Relaxed structures from a DFT study of these cases:
- a Si dangling bond (backed by three O) with added F near the interface of nitrided SiO2 on Si(110)
- a Si dangling bond (backed by three O) near the interface of nitrided SiO2 on Si(110)

They can include metastable forms and reference structures, such as a clean host or a free molecule. Learned potentials proposed many of the starting structures, and made any amorphous part.

A periodic cell (FH4N8O68Si155, charge -1), relaxed in r2SCAN:
236
Lattice="10.8886 0 0 0 11.5491 0 -0.726 -0.4287 31.4864" pbc="T T T"
Si 1.279 7.771 0.544
Si 2.518 5.657 0.706
Si 2.799 9.525 0.848
Si 7.736 1.775 0.88
Si 7.954 5.526 0.938
Si 6.644 7.491 0.929
Si 1.229 11.337 0.933
Si 6.5 11.357 0.926
Si 2.322 1.89 1.046
Si 7.905 9.464 1.042
Si 1.066 3.872 1.089
Si 6.503 3.708 1.186
Si 10.763 7.624 2.614
Si 9.306 1.776 2.698
Si 3.814 5.717 2.746
Si 9.341 5.72 2.817
Si 5.276 7.546 2.85
Si 3.756 1.78 2.935
Si 10.586 3.75 2.928
Si 3.925 9.477 2.883
Si 9.335 9.502 2.894
Si 5.18 11.434 2.867
Si 10.722 11.414 2.852
Si 5.083 3.74 2.988
Si 7.961 1.806 4.67
Si 2.47 5.676 4.686
Si 7.958 5.685 4.741
Si 1.119 7.595 4.654
Si 2.496 9.494 4.747
Si 6.6 11.442 4.745
Si 1.129 3.731 4.785
Si 6.596 3.744 4.776
Si 6.598 7.585 4.779
Si 7.957 9.507 4.796
Si 1.135 11.422 4.803
Si 2.469 1.798 4.863
Si 9.303 1.813 6.629
Si 3.857 5.661 6.617
Si 10.663 7.591 6.618
Si 3.882 1.812 6.73
Si 5.241 3.744 6.694
Si 10.665 3.739 6.692
Si 9.309 5.663 6.672
Si 5.22 7.585 6.676
Si 3.865 9.51 6.667
Si 9.3 9.508 6.717
Si 5.237 11.432 6.679
Si 10.656 11.429 6.703
Si 1.147 -0.111 8.61
Si 6.589 -0.116 8.614
Si 2.515 1.811 8.642
Si 7.95 1.81 8.569
Si 1.151 3.734 8.595
Si 6.596 3.741 8.606
Si 2.507 5.663 8.553
Si 7.956 5.667 8.603
Si 1.144 7.587 8.552
Si 6.584 7.583 8.598
Si 2.504 9.513 8.587
Si 7.945 9.507 8.634
Si -0.207 -0.114 10.53
Si 5.231 -0.117 10.549
Si 9.321 1.808 10.493
Si -0.205 3.734 10.508
Si 5.23 3.74 10.513
Si 3.864 5.663 10.48
Si 9.324 5.664 10.526
Si -0.203 7.59 10.502
Si 5.223 7.589 10.508
Si 3.864 9.511 10.511
Si 9.319 9.511 10.548
Si 3.876 1.81 10.562
Si 7.954 1.801 12.412
Si 1.157 3.728 12.423
Si 6.605 3.73 12.413
Si 2.513 5.665 12.405
Si 7.952 5.671 12.448
Si 1.153 7.592 12.435
Si 6.595 7.596 12.419
Si 2.522 9.518 12.442
Si 1.157 -0.113 12.451
Si 6.597 -0.115 12.478
Si 2.526 1.8 12.492
Si 7.963 9.512 12.479
Si 9.291 1.782 14.343
Si -0.27 3.723 14.283
Si 5.228 3.713 14.306
Si 3.919 5.662 14.291
Si 5.257 7.61 14.341
Si 3.913 9.544 14.347
Si -0.209 -0.115 14.362
Si 3.881 1.782 14.437
Si 9.31 5.67 14.38
Si -0.205 7.594 14.372
Si 9.332 9.52 14.407
Si 5.295 -0.115 14.457
Si 1.113 3.736 16.138
Si 2.499 5.624 16.137
Si 6.592 3.698 16.19
Si 1.282 7.614 16.201
Si 6.688 7.64 16.213
Si 2.556 9.572 16.25
Si 1.083 -0.132 16.325
Si 2.419 1.815 16.309
Si 7.958 1.797 16.289
Si 7.917 5.649 16.293
Si 8.084 9.521 16.41
Si 6.624 -0.162 16.456
Si 3.937 5.642 17.944
Si 5.232 7.567 17.995
Si 5.235 3.717 18.074
Si -0.157 3.786 18.072
Si 9.436 5.715 18.071
Si 0.017 7.511 18.133
Si 3.747 1.788 18.235
Si 9.33 1.882 18.193
Si 3.807 9.391 18.237
Si -0.251 -0.059 18.314
Si 5.095 -0.089 18.32
Si 9.494 9.383 18.369
O 0.956 3.994 19.285
O 6.348 4.026 19.283
H 8.459 1.951 19.399
O 3.215 5.829 19.409
O 5.989 7.443 19.445
O 2.75 8.929 19.429
O 0.741 0.243 19.588
O 9.074 5.944 19.688
N 0.665 7.106 19.743
O 8.633 9.011 19.727
O 5.661 0.425 19.828
N 3.181 1.408 19.895
Si 1.858 8.09 20.525
Si 1.675 1.054 20.629
Si 10.3 6.347 20.721
Si 4.652 1.288 20.827
Si 1.06 3.927 20.914
Si 6.03 4.043 20.887
Si 3.463 5.688 21.01
Si 5.942 7.136 21.031
O 4.98 2.851 21.086
O 0.9 2.352 21.247
N 5.21 5.552 21.3
Si 8.565 8.467 21.267
O 2.53 4.425 21.423
O 1.114 9.255 21.383
O 7.447 7.327 21.514
N -0.205 4.899 21.581
O 7.383 3.571 21.655
N 2.837 7.172 21.655
O 9.86 7.58 21.685
O 5.157 8.312 21.823
O 1.988 0.129 21.897
O 8.345 9.788 22.131
O 4.732 0.633 22.277
O 8.326 0.921 22.288
Si 1.731 10.228 22.521
Si 3.828 8.139 22.735
Si 7.86 2.433 22.753
O 3.127 9.565 22.985
Si 8.102 11.046 23.101
Si 10.031 4.537 23.16
O 9.223 3.121 23.331
O 8.979 5.676 23.62
Si 5.557 0.762 23.689
O 6.54 2.116 23.673
O 0.733 10.38 23.744
O 6.599 11.056 23.686
O 0.503 4.524 24.048
O 4.224 7.537 24.173
O 9.118 10.85 24.329
O 6.74 6.868 24.518
O 4.488 0.759 24.846
Si 8.146 6.168 24.933
Si -0.301 10.606 24.94
Si 5.313 7.05 25.279
Si 0.956 5.191 25.447
O 0.803 6.826 25.428
O 9.048 7.29 25.66
O 0.052 0.39 25.777
H 7.871 5.025 25.812
O 4.823 5.61 25.773
O 2.423 4.657 25.858
O -0.219 9.293 25.891
Si -0.375 7.708 26.17
O 4.839 10.364 26.234
Si 3.861 0.214 26.313
F 2.775 1.486 26.281
O -0.221 4.739 26.468
O 5.467 7.933 26.619
Si 3.85 4.717 26.669
O 2.567 10.756 26.83
O 4.747 3.389 26.921
Si -0.444 0.792 27.261
Si 5.479 9.405 27.313
O 8.946 0.168 27.394
O -0.489 2.376 27.5
O 4.731 0.823 27.604
O 7.038 9.799 27.594
Si -0.205 3.916 27.841
O -0.314 7.404 27.761
Si 4.846 2.316 28.135
O 3.521 5.367 28.128
Si 1.814 10.684 28.225
Si 8.143 10.682 28.336
O 0.55 0.136 28.356
O 1.231 4.142 28.526
O 1.351 9.177 28.595
O 9.564 4.538 28.842
O 4.725 9.323 28.801
Si 0.596 7.825 29.021
O 9.24 9.682 29.002
O 6.201 2.33 29.052
O 3.638 2.77 29.105
Si 2.277 5.205 29.155
O 1.673 6.679 29.334
O 7.452 0.005 29.517
O 2.835 11.068 29.457
O 8.619 2.384 29.855
Si 7.257 1.535 29.999
Si 3.955 10.04 30.035
Si 9.11 3.868 30.237
H 2.71 0.994 30.52
N -0.243 7.959 30.538
Si 9.585 9.321 30.533
Si 3.43 3.124 30.654
N 2.62 4.654 30.748
O 8.035 4.813 30.999
O 4.949 10.905 30.981
O 3.153 9.038 31.064
N 2.646 1.738 31.216
O -0.507 3.625 31.184
H 5.048 7.087 31.206
O 8.191 8.964 31.244
O -0.609 10.629 31.221
O 4.867 3.394 31.324

A periodic cell (FH4N8O68Si155, charge -1), relaxed in r2SCAN:
236
Lattice="10.8886 0 0 0 11.5491 0 -0.726 -0.4287 31.4864" pbc="T T T"
Si 1.327 7.788 0.562
Si 2.438 5.625 0.698
Si 7.806 1.783 0.791
Si 2.87 9.526 0.853
Si 6.565 11.388 0.942
Si 2.395 1.91 1.026
Si 0.979 3.794 0.997
Si 8.019 5.634 1.004
Si 6.674 7.551 0.955
Si 7.978 9.507 1.012
Si 1.321 11.357 0.99
Si 6.612 3.747 1.121
Si 10.809 7.635 2.632
Si 9.336 1.774 2.671
Si 3.789 5.694 2.728
Si 5.266 7.544 2.842
Si 3.805 1.813 2.927
Si 10.615 3.743 2.925
Si 5.149 3.764 2.924
Si 9.386 5.732 2.882
Si 3.964 9.496 2.897
Si 9.391 9.517 2.879
Si 10.779 11.433 2.883
Si 5.216 11.454 2.865
Si 7.986 1.804 4.647
Si 2.494 5.668 4.698
Si 1.155 7.598 4.667
Si 6.624 11.444 4.745
Si 1.151 3.727 4.786
Si 6.62 3.746 4.756
Si 7.983 5.684 4.775
Si 6.608 7.574 4.769
Si 2.524 9.502 4.755
Si 7.975 9.502 4.766
Si 1.171 11.433 4.832
Si 2.509 1.81 4.859
Si 9.316 1.807 6.62
Si 3.878 5.65 6.623
Si 10.683 7.584 6.622
Si 3.906 1.805 6.733
Si 5.264 3.734 6.681
Si 10.68 3.728 6.692
Si 9.329 5.656 6.696
Si 5.239 7.576 6.674
Si 3.886 9.503 6.674
Si 9.312 9.498 6.7
Si 5.259 11.423 6.679
Si 10.668 11.424 6.71
Si 2.525 1.792 8.639
Si 7.961 1.794 8.562
Si 1.161 3.715 8.596
Si 6.607 3.724 8.602
Si 2.517 5.644 8.553
Si 7.967 5.65 8.617
Si 1.155 7.571 8.557
Si 6.596 7.566 8.598
Si 2.514 9.498 8.587
Si 7.957 9.489 8.624
Si 1.154 11.421 8.617
Si 6.601 11.415 8.616
Si -0.205 -0.14 10.533
Si 5.235 -0.143 10.547
Si 9.324 1.783 10.491
Si -0.201 3.707 10.508
Si 5.234 3.714 10.508
Si 3.867 5.637 10.482
Si 9.329 5.637 10.538
Si -0.199 7.564 10.504
Si 5.226 7.563 10.504
Si 3.867 9.486 10.512
Si 9.322 9.485 10.545
Si 3.879 1.783 10.562
Si 7.95 1.766 12.408
Si 1.155 3.693 12.425
Si 6.6 3.695 12.415
Si 2.509 5.631 12.404
Si 1.148 7.558 12.439
Si 6.591 7.561 12.416
Si 2.516 9.484 12.439
Si 1.152 -0.147 12.454
Si 6.593 -0.149 12.48
Si 2.522 1.765 12.49
Si 7.948 5.636 12.453
Si 7.959 9.477 12.474
Si 9.28 1.74 14.342
Si -0.28 3.68 14.283
Si 5.214 3.671 14.307
Si 3.906 5.619 14.293
Si 5.245 7.567 14.333
Si 3.901 9.501 14.344
Si -0.221 -0.158 14.362
Si 3.869 1.739 14.436
Si 9.3 5.625 14.384
Si -0.217 7.551 14.374
Si 9.32 9.477 14.406
Si 5.283 -0.158 14.456
Si 1.092 3.691 16.144
Si 2.481 5.576 16.138
Si 6.564 3.647 16.201
Si 1.261 7.563 16.209
Si 6.677 7.587 16.199
Si 2.542 9.52 16.245
Si 1.065 -0.185 16.327
Si 2.393 1.766 16.301
Si 7.936 1.751 16.282
Si 7.896 5.594 16.291
Si 8.065 9.472 16.408
Si 6.604 -0.209 16.458
Si 3.914 5.583 17.949
Si 5.226 7.498 17.979
Si -0.184 3.731 18.076
Si 5.203 3.653 18.09
Si 9.398 5.652 18.078
Si -0.019 7.441 18.134
Si 3.7 1.725 18.235
Si 9.303 1.827 18.185
Si 3.802 9.321 18.222
Si -0.286 -0.118 18.306
Si 5.065 -0.141 18.32
Si 9.466 9.322 18.371
O 0.911 3.947 19.302
O 6.304 3.951 19.316
H 8.433 1.895 19.394
O 3.191 5.778 19.413
O 5.993 7.35 19.423
O 2.738 8.819 19.387
O 0.681 0.2 19.592
O 9.036 5.872 19.697
N 0.629 7.014 19.738
O 8.595 8.956 19.725
O 5.618 0.393 19.83
N 3.117 1.341 19.895
Si 1.825 8.013 20.488
Si 1.608 1.001 20.643
Si 10.258 6.28 20.733
Si 4.587 1.242 20.812
Si 1.014 3.879 20.931
Si 5.966 3.986 20.915
Si 3.42 5.641 21.018
Si 5.905 7.089 21.014
O 4.9 2.802 21.108
O 0.852 2.307 21.261
N 5.166 5.508 21.315
Si 8.529 8.417 21.267
O 1.067 9.211 21.269
O 2.485 4.382 21.433
O 7.398 7.29 21.528
N -0.252 4.839 21.614
O 7.289 3.497 21.721
N 2.79 7.124 21.658
O 9.821 7.525 21.68
O 5.093 8.292 21.743
O 1.87 0.081 21.927
O 8.31 9.743 22.126
O 4.64 0.564 22.256
O 8.249 0.86 22.36
Si 1.602 10.147 22.475
Si 3.783 8.137 22.691
Si 7.775 2.368 22.82
O 3.027 9.533 22.94
Si 8.04 10.961 23.136
Si 9.991 4.474 23.203
O 9.129 3.081 23.387
Si 5.47 0.64 23.648
O 0.512 10.145 23.619
O 6.424 2.005 23.717
O 8.971 5.647 23.652
O 6.503 10.938 23.666
O 0.459 4.435 24.095
O 4.26 7.644 24.149
O 8.995 10.747 24.397
O 6.75 6.886 24.494
O 4.333 0.48 24.78
Si -0.375 10.517 24.92
Si 8.117 6.128 24.952
Si 5.354 7.191 25.258
Si 0.917 5.1 25.501
O 0.732 6.733 25.471
O 0.18 0.314 25.553
H 7.768 4.969 25.782
O 9 7.205 25.757
O 2.448 4.695 25.852
O 4.798 5.832 25.873
O -0.243 9.218 25.891
Si -0.41 7.649 26.216
Si 4.027 -0.031 26.289
O -0.216 4.599 26.539
O 5.59 8.199 26.499
F 1.205 2.073 26.624
O 2.742 10.568 26.623
Si 3.839 4.865 26.695
O 5.354 10.754 26.755
O 4.792 3.564 26.923
Si -0.035 1.013 27.065
O 9.325 0.118 27.191
O 3.856 1.234 27.233
Si 5.859 9.434 27.508
O 7.425 9.718 27.732
O -0.318 7.396 27.812
O 10.152 2.329 27.877
Si 4.634 2.375 28.014
Si -0.2 3.844 27.965
Si 1.984 10.584 28.087
O 0.83 0.12 28.169
O 3.483 5.481 28.154
Si 8.55 10.784 28.249
O 1.502 9.096 28.503
O 1.266 4.11 28.592
O 5.913 1.78 28.81
O 5.038 9.201 28.928
O 9.7 4.678 28.975
Si 0.623 7.843 29.038
O 9.579 9.795 29.03
O 3.625 2.957 29.105
Si 2.275 5.205 29.201
O 3.091 10.952 29.252
O 7.87 0.191 29.387
O 1.629 6.654 29.424
O 7.957 2.955 29.709
Si 7.169 1.563 29.843
Si 4.113 9.97 30.036
Si 9.011 4.024 30.264
H 2.839 1.029 30.509
N -0.165 8.036 30.582
Si 9.678 9.398 30.573
Si 3.503 3.186 30.679
N 2.664 4.684 30.805
O 5.037 10.907 30.98
O 8.252 5.16 31.14
O 3.226 9.045 31.061
N 2.771 1.753 31.222
O 10.109 3.267 31.198
O 5 3.427 31.23
H 5.117 7.098 31.206
O 8.219 9.055 31.169
O -0.576 10.685 31.341

A periodic cell (FH4N8O68Si155, charge -1), relaxed in r2SCAN:
236
Lattice="10.8886 0 0 0 11.5491 0 -0.726 -0.4287 31.4864" pbc="T T T"
Si 1.3 7.748 0.582
Si 2.425 5.602 0.709
Si 7.743 1.745 0.827
Si 6.673 7.481 0.93
Si 2.826 9.488 0.889
Si 6.523 11.328 0.949
Si 2.395 1.868 1.049
Si 0.993 3.754 1.014
Si 8.007 5.536 0.956
Si 7.95 9.452 1.035
Si 1.295 11.326 0.997
Si 6.562 3.706 1.165
Si 10.783 7.607 2.637
Si 9.312 1.747 2.677
Si 3.771 5.67 2.737
Si 9.372 5.698 2.841
Si 5.268 7.5 2.831
Si 3.792 1.765 2.948
Si 10.6 3.713 2.92
Si 3.955 9.451 2.908
Si 9.363 9.488 2.897
Si 5.203 11.41 2.884
Si 10.75 11.406 2.881
Si 5.108 3.729 2.956
Si 7.968 1.785 4.654
Si 2.475 5.651 4.704
Si 1.135 7.577 4.672
Si 1.137 3.706 4.784
Si 6.605 3.728 4.764
Si 7.974 5.662 4.751
Si 6.598 7.551 4.766
Si 2.51 9.476 4.761
Si 7.961 9.479 4.786
Si 1.154 11.408 4.827
Si 6.614 11.42 4.758
Si 2.489 1.784 4.868
Si 9.307 1.797 6.621
Si 3.866 5.642 6.625
Si 10.671 7.574 6.628
Si 3.894 1.796 6.737
Si 5.252 3.727 6.688
Si 10.67 3.719 6.691
Si 9.318 5.645 6.682
Si 5.229 7.565 6.673
Si 3.876 9.492 6.677
Si 9.302 9.487 6.713
Si 5.247 11.414 6.689
Si 10.658 11.412 6.709
Si 2.518 1.796 8.643
Si 7.953 1.796 8.563
Si 1.155 3.719 8.595
Si 6.601 3.728 8.603
Si 2.51 5.648 8.555
Si 7.962 5.652 8.609
Si 1.148 7.573 8.562
Si 6.589 7.567 8.597
Si 2.508 9.499 8.591
Si 7.949 9.492 8.634
Si 1.149 11.423 8.613
Si 6.594 11.418 8.623
Si -0.208 -0.124 10.527
Si 9.321 1.798 10.489
Si -0.205 3.723 10.507
Si 5.23 3.73 10.509
Si 3.864 5.652 10.481
Si 9.325 5.654 10.533
Si -0.203 7.581 10.509
Si 5.223 7.577 10.505
Si 3.865 9.501 10.513
Si 5.232 -0.128 10.555
Si 3.877 1.799 10.563
Si 9.318 9.5 10.551
Si 1.155 -0.12 12.442
Si 7.949 1.795 12.405
Si 1.153 3.721 12.422
Si 6.601 3.724 12.41
Si 2.507 5.66 12.401
Si 1.148 7.587 12.444
Si 6.592 7.589 12.416
Si 2.519 9.511 12.44
Si 6.594 -0.122 12.487
Si 2.523 1.794 12.49
Si 7.95 5.665 12.452
Si 7.96 9.504 12.483
Si -0.219 -0.121 14.343
Si 9.285 1.777 14.334
Si -0.278 3.72 14.281
Si 5.219 3.716 14.301
Si 3.909 5.662 14.284
Si 5.248 7.608 14.334
Si 3.906 9.542 14.345
Si 3.876 1.781 14.434
Si 9.306 5.669 14.385
Si -0.209 7.592 14.384
Si 9.322 9.515 14.415
Si 5.288 -0.118 14.467
Si 1.104 3.737 16.136
Si 2.49 5.625 16.13
Si 6.589 3.707 16.179
Si 1.272 7.615 16.218
Si 6.674 7.64 16.205
Si 2.548 9.572 16.245
Si 1.069 -0.135 16.298
Si 2.406 1.814 16.297
Si 7.937 1.799 16.269
Si 7.914 5.659 16.3
Si 8.065 9.521 16.421
Si 6.605 -0.159 16.475
Si 3.937 5.632 17.929
Si 5.217 7.569 17.988
Si 5.237 3.71 18.063
Si -0.18 3.801 18.063
Si 9.435 5.74 18.082
Si 3.728 1.797 18.224
Si 9.303 1.896 18.165
Si 0.021 7.535 18.168
Si 3.786 9.389 18.242
Si -0.292 -0.05 18.262
Si 5.062 -0.09 18.347
Si 9.476 9.391 18.386
O 0.919 4.026 19.279
O 6.347 3.997 19.281
H 8.431 1.948 19.372
O 3.195 5.777 19.38
O 5.993 7.436 19.426
O 2.729 8.913 19.403
O 0.711 0.288 19.498
O 9.08 5.95 19.701
N 0.652 7.157 19.779
O 8.637 9.047 19.765
O 5.588 0.413 19.876
N 3.127 1.459 19.867
Si 1.618 1.052 20.591
Si 1.836 8.171 20.587
Si 10.301 6.37 20.743
Si 4.564 1.308 20.831
Si 1.033 3.926 20.906
Si 6.009 4.034 20.882
Si 3.439 5.675 20.983
Si 5.933 7.131 21.015
O 4.944 2.859 21.085
O 0.834 2.355 21.212
N 5.197 5.544 21.277
Si 8.558 8.475 21.297
O 2.508 4.411 21.413
O 7.438 7.322 21.502
O 1.221 9.326 21.477
N -0.218 4.907 21.599
N 2.828 7.147 21.625
O 7.342 3.541 21.682
O 9.845 7.585 21.719
O 1.948 0.114 21.799
O 5.146 8.301 21.807
O 8.296 9.767 22.194
O 4.601 0.698 22.312
O 8.285 0.899 22.377
Si 3.797 8.11 22.697
Si 7.821 2.423 22.794
Si 1.74 10.381 22.789
O 3.12 9.492 23.044
Si 10.018 4.539 23.169
Si 8.02 11.013 23.162
O 9.179 3.136 23.364
O 0.241 10.175 23.479
O 8.978 5.69 23.636
O 6.472 11.017 23.642
Si 5.488 0.753 23.664
O 6.476 2.096 23.708
F 2.176 -0.23 24.12
O 0.484 4.53 24.079
O 4.214 7.439 24.114
O 6.765 6.945 24.517
O 8.887 10.827 24.506
O 4.481 0.66 24.913
Si 8.148 6.2 24.933
Si -0.435 10.565 24.861
Si 5.325 7.135 25.23
Si 0.962 5.215 25.459
O 0.789 6.842 25.468
O 0.022 0.379 25.647
O 9.044 7.307 25.683
O 2.47 4.74 25.844
H 7.838 5.064 25.811
O 4.911 5.746 25.901
O -0.226 9.326 25.924
Si -0.386 7.739 26.192
Si 3.997 -0.011 26.296
O -0.159 4.701 26.516
O 5.397 8.189 26.46
Si 3.872 4.845 26.69
O 2.727 10.555 26.658
O 5.303 10.761 26.836
O 4.748 3.491 26.914
Si -0.364 0.731 27.168
O 3.727 1.205 27.313
O 9.039 0.099 27.395
O -0.408 2.302 27.526
Si 5.701 9.365 27.508
O -0.35 7.421 27.787
O 7.293 9.514 27.761
Si -0.132 3.851 27.87
Si 4.584 2.339 28.033
Si 1.952 10.547 28.094
O 0.737 0.053 28.152
O 3.519 5.459 28.154
Si 8.315 10.599 28.373
O 1.312 4.059 28.539
O 1.476 9.065 28.515
O 5.882 1.777 28.828
O 9.677 4.486 28.901
O 4.892 9.145 28.932
Si 0.602 7.799 29.027
O 3.614 2.966 29.131
O 9.481 9.719 29.056
Si 2.3 5.168 29.185
O 2.992 10.945 29.308
O 1.594 6.592 29.367
O 7.562 -0.071 29.509
O 8.183 2.579 29.604
Si 7.089 1.431 29.885
Si 4.019 9.935 30.062
Si 9.029 3.806 30.209
H 2.84 1.001 30.527
N -0.173 7.978 30.578
Si 9.669 9.333 30.601
Si 3.482 3.167 30.706
N 2.639 4.665 30.804
O 8.139 4.883 31.034
O 4.962 10.856 31.003
O 3.151 8.992 31.075
N 2.753 1.73 31.232
O -0.708 3.199 31.17
H 5.106 7.068 31.187
O 8.228 8.982 31.22
O 4.976 3.409 31.257
O -0.568 10.646 31.307

A periodic cell (FH4N8O68Si155, charge -1), relaxed in HSE06:
236
Lattice="10.8886 0 0 0 11.5491 0 -0.726 -0.4287 31.4864" pbc="T T T"
Si 1.251 7.725 0.587
Si 2.396 5.581 0.695
Si 7.699 1.755 0.846
Si 2.791 9.469 0.881
Si 2.334 1.857 1.039
Si 0.941 3.75 1.001
Si 7.96 5.553 0.973
Si 6.628 7.49 0.973
Si 1.245 11.297 0.956
Si 6.499 11.326 0.977
Si 7.909 9.448 1.099
Si 6.512 3.713 1.15
Si 9.282 1.744 2.679
Si 3.73 5.663 2.738
Si 10.758 7.594 2.656
Si 3.742 1.764 2.943
Si 10.571 3.71 2.926
Si 9.337 5.692 2.855
Si 5.219 7.496 2.857
Si 3.907 9.447 2.915
Si 9.349 9.479 2.93
Si 5.155 11.409 2.893
Si 10.724 11.4 2.867
Si 5.067 3.727 2.951
Si 7.944 1.781 4.657
Si 2.451 5.644 4.712
Si 1.113 7.57 4.685
Si 1.112 3.702 4.789
Si 6.578 3.721 4.756
Si 7.946 5.657 4.762
Si 6.571 7.547 4.777
Si 2.482 9.474 4.773
Si 7.935 9.476 4.803
Si 1.129 11.408 4.819
Si 6.585 11.418 4.758
Si 2.466 1.782 4.878
Si 9.289 1.794 6.622
Si 3.854 5.637 6.626
Si 10.652 7.571 6.635
Si 3.881 1.794 6.741
Si 5.239 3.723 6.687
Si 10.652 3.716 6.697
Si 9.301 5.642 6.686
Si 5.213 7.563 6.685
Si 3.862 9.492 6.681
Si 9.286 9.487 6.722
Si 5.233 11.413 6.695
Si 10.642 11.412 6.709
Si 2.513 1.796 8.649
Si 7.949 1.795 8.568
Si 1.149 3.718 8.595
Si 6.596 3.726 8.6
Si 2.505 5.646 8.557
Si 7.955 5.651 8.615
Si 1.143 7.572 8.56
Si 6.584 7.567 8.602
Si 2.503 9.499 8.595
Si 7.943 9.492 8.643
Si 1.144 11.424 8.611
Si 6.589 11.419 8.626
Si -0.201 -0.123 10.533
Si 9.328 1.799 10.488
Si -0.198 3.724 10.511
Si 5.234 3.73 10.507
Si 3.868 5.653 10.48
Si 9.331 5.654 10.531
Si -0.198 7.581 10.507
Si 5.228 7.579 10.511
Si 3.87 9.503 10.514
Si 5.235 -0.126 10.56
Si 3.88 1.801 10.568
Si 9.325 9.502 10.551
Si 1.17 -0.116 12.449
Si 7.965 1.797 12.405
Si 1.17 3.722 12.423
Si 6.616 3.725 12.402
Si 2.522 5.661 12.405
Si 1.163 7.589 12.436
Si 6.609 7.592 12.416
Si 2.533 9.514 12.443
Si 6.609 -0.118 12.487
Si 2.538 1.796 12.501
Si 7.965 5.665 12.451
Si 7.974 9.51 12.48
Si 9.306 1.781 14.333
Si -0.25 3.719 14.286
Si 5.244 3.714 14.295
Si 3.938 5.663 14.281
Si 5.276 7.612 14.337
Si 3.933 9.547 14.34
Si -0.191 -0.11 14.359
Si 3.901 1.783 14.443
Si 9.33 5.667 14.378
Si -0.194 7.598 14.368
Si 9.347 9.528 14.403
Si 5.314 -0.113 14.472
Si 1.146 3.736 16.136
Si 2.518 5.633 16.123
Si 6.612 3.7 16.175
Si 1.305 7.624 16.183
Si 6.721 7.646 16.198
Si 2.577 9.583 16.236
Si 1.111 -0.118 16.317
Si 2.46 1.819 16.33
Si 7.973 1.798 16.275
Si 7.939 5.651 16.287
Si 8.102 9.538 16.406
Si 6.632 -0.152 16.484
Si 3.966 5.654 17.92
Si 5.262 7.58 17.973
Si 5.255 3.725 18.057
Si -0.131 3.799 18.062
Si 9.471 5.732 18.057
Si 0.044 7.533 18.114
Si 9.355 1.897 18.167
Si 3.837 9.401 18.215
Si -0.216 -0.033 18.303
Si 3.775 1.797 18.283
Si 5.111 -0.084 18.382
Si 9.529 9.41 18.351
O 6.385 4.064 19.235
O 0.968 4 19.282
H 8.484 1.957 19.371
O 3.253 5.836 19.386
O 6.011 7.475 19.424
O 2.79 8.924 19.398
O 0.766 0.297 19.575
O 9.121 5.957 19.673
N 0.703 7.126 19.712
O 8.67 9.053 19.707
O 5.637 0.382 19.918
N 3.202 1.437 19.944
Si 1.901 8.099 20.499
Si 1.685 1.076 20.652
Si 10.344 6.38 20.696
Si 6.096 4.072 20.842
Si 4.664 1.315 20.894
Si 1.103 3.953 20.906
O 5.057 2.876 21.042
Si 3.513 5.699 20.983
Si 5.978 7.168 21.007
Si 8.611 8.512 21.245
O 0.928 2.387 21.261
N 5.263 5.574 21.267
O 1.163 9.264 21.347
O 2.582 4.438 21.398
O 7.478 7.388 21.488
O 7.469 3.612 21.576
N -0.137 4.956 21.577
N 2.879 7.176 21.627
O 9.894 7.609 21.652
O 5.184 8.326 21.809
O 1.957 0.136 21.915
O 8.432 9.833 22.115
O 8.425 0.974 22.226
O 4.715 0.786 22.4
Si 1.733 10.223 22.526
Si 7.966 2.489 22.678
Si 3.853 8.148 22.71
O 3.137 9.558 22.962
Si 10.09 4.599 23.144
Si 8.175 11.112 23.054
O 9.312 3.173 23.271
O 6.676 2.214 23.626
O 9.021 5.715 23.618
O 6.661 11.141 23.587
Si 5.679 0.89 23.737
O 0.664 10.275 23.696
O 0.536 4.58 24.064
O 4.26 7.566 24.156
O 9.141 10.938 24.324
O 6.759 6.861 24.524
F 2.751 0.07 24.809
Si 8.162 6.154 24.933
Si -0.291 10.605 24.93
O 4.895 0.932 25.092
Si 5.334 7.073 25.267
Si 0.946 5.204 25.489
O 0.783 6.83 25.497
O 9.034 7.255 25.72
O 0.105 0.375 25.786
H 7.88 4.978 25.762
O 4.812 5.658 25.788
O 2.417 4.681 25.893
O -0.274 9.296 25.894
Si 3.775 -0.014 26.053
Si -0.399 7.719 26.213
O 4.953 10.43 26.37
O -0.214 4.677 26.495
O 5.492 7.961 26.604
Si 3.841 4.787 26.695
O 4.707 3.443 26.931
O 2.572 10.518 26.862
Si -0.388 0.745 27.279
O 3.716 1.085 27.278
O 9.02 0.086 27.402
Si 5.527 9.371 27.393
O -0.473 2.325 27.576
O 7.073 9.768 27.691
O -0.328 7.422 27.802
Si -0.187 3.876 27.883
Si 4.523 2.239 27.997
O 3.506 5.438 28.151
Si 1.864 10.606 28.263
O 0.637 0.114 28.353
Si 8.218 10.641 28.381
O 1.255 4.119 28.539
O 1.336 9.151 28.745
O 5.824 1.713 28.83
O 9.625 4.52 28.91
O 4.756 9.248 28.855
O 9.283 9.622 29.049
O 3.554 2.882 29.106
Si 0.561 7.796 29.088
Si 2.282 5.188 29.185
O 1.614 6.629 29.395
O 2.893 11.011 29.489
O 7.619 0.004 29.573
O 8.051 2.682 29.633
Si 7.03 1.468 29.903
Si 3.974 9.964 30.086
Si 8.961 3.863 30.221
H 2.796 0.981 30.559
N -0.284 7.903 30.604
Si 9.575 9.28 30.592
Si 3.444 3.137 30.675
N 2.613 4.646 30.791
O 4.99 10.816 31.013
O 8.11 4.957 31.061
O 3.165 8.981 31.118
O 10.101 3.227 31.179
O 4.938 3.384 31.236
H 5.079 7.089 31.22
N 2.716 1.724 31.254
O 8.163 8.959 31.279
O -0.609 10.583 31.269
